Computed values

HSE06 on r2SCAN geometries run on silicon (Si) (Fd-3m, #227), ordered Bi-for-Si substitution (1 per 16 Si sites), neutral Si15Bi cell of symmetry F-43m, in shear on (111) along [11-2], other stresses relaxed (remark: not checked against measurements; another distortion may set in much earlier; earlier instabilities weren't tested) finished: ideal shear strength (estimated at the r2SCAN peak strain) = 7.54 GPa
HISS + transition-state theory with a kT/h prefactor run on Si2N• dangling-bond center near the nitrided SiO2/Si(110) interface, 0.3 Å into the amorphous SiO2 from interface 2, total charge 0, reaction: N-H → bare N + H in a nearby bond (remark: one path at one site in one model; not checked against measurements) finished: log₁₀ of the forward reaction rate (s⁻¹) including zero-point energy at 125 °C = -28.2, log₁₀ of the forward reaction rate (s⁻¹) including zero-point energy at 400 °C = -11.2, log10 k_−1 (k_−1 in s⁻¹, reverse step, ZPE-corrected) at 125 °C = -1.2, log10 k_−1 (k_−1 in s⁻¹, reverse step, ZPE-corrected) at 400 °C = 4.8
HSE06-D3(BJ)//r2SCAN+rVV10 run on otherwise clean Si0.5Ge0.5(001)-(2×1) coherently strained to Si (−2.0% strain), reaction SiH2Cl* → SiH2* + Cl* (decomposition of an adsorbed fragment; the group's Cl moves to a surface Si atom that is three or more bonds from its site, and its Si atom bonds to a surface Ge atom that is two bonds from its site) at the two atoms of one dimer (Si-SiH2Cl and Si-Cl), 2.36 nm² cell (remark: not checked against measurements; one random arrangement of the alloy; the reference surface relaxed to a lower form) finished: E_rxn to the product, at the best site located = -0.44 eV
PBE0-D3(BJ)//ωB97X-D3(BJ) run on gas-phase dissociation BMe2(OMe) → BMe2 + OCH3 (remark: not checked against measurements) finished: bond strength (BDE, 0 K) = 5.59 eV
rev-vdW-DF2 run on CH3NH2 adsorbed on Mo/Si-terminated tetragonal MoSi2(110) (remark: this method missed its lab check on binding energies) finished: harmonic ΔG_ads at 200 °C, 10 Pa = -0.11 eV, harmonic ΔG_ads at 300 °C, 10 Pa = 0.13 eV, harmonic ΔG_ads at 400 °C, 10 Pa = 0.37 eV
r2SCAN+rVV10 run on tetragonal (P42/nmc) ZrO2 with Te on 3.12% of the cation sites, stress-free, one quasi-random Zr31TeO64 cell finished: effective CN of Te = 4.8, average bond distance of Te to its bonded neighbors = 2.084 angstrom, effective CN of Zr = 6.6, average bond distance of Zr to its bonded neighbors = 2.154 angstrom, effective CN of O = 3.3, average bond distance of O to its bonded neighbors = 2.152 angstrom
r2SCAN meta-GGA run on a-InZnO (In:Zn = 1:1), In atom (bonded to 5 O; to 6 O without the defect; 2.38 Å from the defect) at an O vacancy (charge +2; the missing O was bonded to 3 In and 1 Zn; nearest metals Zn at 2.1 Å, In at 2.4 Å, In at 2.6 Å, In at 2.7 Å and Zn at 2.8 Å) (remark: such values missed their lab check, which had only other elements; a learned potential made the glass) finished: ¹¹⁵In NQCC (C_Q) = -123 MHz, EFG asymmetry parameter η = 0.65
rev-vdW-DF2 run on surface reaction acac(ads) + O(ads) → CH3C(O)CHC(CH2)O(ads) + OH(ads) on Cu(111), acac: acetylacetonate finished: C-H bond length in the transition state (breaking bond) = 1.44 angstrom, d(H–O) at the transition state for the incipient bond = 1.20 angstrom, magnitude of the TS imaginary frequency with the slab atoms held fixed = 1132 cm⁻¹, net charge on the adsorbate at the saddle point (Bader partitioning) = -1.70 e, zero-point energy correction to the forward activation energy = -0.13 eV
r2SCAN+rVV10 run on bare GaSb(110) surface, reaction Be (adatom) + Ga (top layer) → Be (top layer) + Ga (adatom) (an adatom's exchange into the top layer), 1.58 nm² cell (remark: not checked against measurements) finished: activation energy E_a = 0.20 eV, E_a,rev = 0.73 eV
PBEsol at r2SCAN's lattice run on beta-silicon nitride (P6_3/m, #176), C_Si–O_N center, charge -2, C1 symmetry, local vibrational mode: the highest of 2 found about its light atoms, an asymmetric Si-O-Si stretch (remark: may lie within the host's longitudinal optical band) finished: harmonic wavenumber ν̃ = 1137 cm⁻¹
transition-state theory on HSE06-D3(BJ)//r2SCAN+rVV10 run on amorphous Al2O3 with 7.2 OH per nm², Mo(C6H6)2 adsorbed on a full inhibitor layer of acetylacetone (enol) (bound by Hacac + OH* → C5H7O2* + H2O; 3.6 per nm²), 1.11 nm² cell, gas at 10 Pa (remark: not checked against measurements; a structure isn't fully relaxed; one patch of a glass that a learned potential made; the slab has a lower form; with estimated vibrations) finished: log10 of the equilibrium fractional coverage of the molecular (non-dissociated) precursor state at 250 °C, ignoring its reactions = -6.6
r2SCAN on r2SCAN+rVV10 geometries run on (11-20) 180° domain wall in wurtzite Zn0.917Ca0.083O, the armchair inversion boundary, one random arrangement of 240 sites (remark: not checked against measurements) finished: σ_DW = 170 mJ/m², average domain wall migration barrier per unit area for a one-step advance of a flat wall = 113 mJ/m²
HSE06-D3(BJ)//r2SCAN+rVV10 run on 4H-polytype SiC, (0001) surface with bilayer steps, remaining dangling bonds terminated by H, reaction SiH3* + H* → SiH2* + H2(g) (elimination from an adsorbed fragment; the group's H leaves with the other site's H, and its Si atom bonds to that site) at an atom of a step's edge and the lower terrace's nearest (C-SiH3 and Si-H), 2.62 nm² cell (remark: not checked against measurements; a lower path may exist) finished: reaction barrier referenced to the starting point of the path = 2.91 eV, reverse barrier height with respect to the products in their adsorbed state = 2.22 eV
HSE06-D3//r2SCAN+rVV10 run on tBuOH adsorbed on amorphous HfO2 with 6.7 OH per nm², coverage 0.84 per nm², intact (remark: not checked against measurements; one small patch, and a learned potential made the glass) finished: adsorption energy E_ads (negative = exothermic) = -1.25 eV
r2SCAN+rVV10 run on SnCl4 adsorbed on bare Ge(100), with buckled dimers (p(2×2)), coverage 0.78 per nm², intact (remark: this method missed its lab check; partly dissociated, with a bond stretched by over 18%; the gap nearly closes, so it's sensitive to the cell and method; at best metastable, as a reacted form is lower in r2SCAN+rVV10) finished: adsorption energy E_ads (negative = exothermic) = -2.93 eV
RPBE//r2SCAN+rVV10 run on Mo(110), with half a layer of O in threefold hollows (2×1), reaction H2O → OH* + H* (dissociative adsorption), 1.12 nm² cell (remark: not checked against measurements) finished: adsorption energy of the reactant before it reacts (negative values mean binding) = -0.18 eV, reaction energy from separated reactants to product = -0.09 eV, ΔE_rxn from the separated reactants to the product, at the most favourable site found = -0.80 eV